I(ads) on Rh(111) with 1.9 C5H4Et(ads) per nm² already present, in-plane cell area 1.57 nm²; optB88-vdW//rev-vdW-DF2 (remark: the same calculation in rev-vdW-DF2 missed its lab check on clean surfaces); adsorbate binding energy (negative = attractive) -3.24 eV
SiH₄ coadsorbed with acac on Mo(110) (acac preadsorbed at 2.3 nm⁻²), 1.75 nm² cell, acac: acetylacetonate; optB88-vdW//rev-vdW-DF2 (remark: the same calculation in rev-vdW-DF2 missed its lab check on clean surfaces; an adsorbed state may be short-lived; it may split as it lands; the layer has a lower arrangement that the search missed); adsorbate binding energy (negative = attractive) -1.97 eV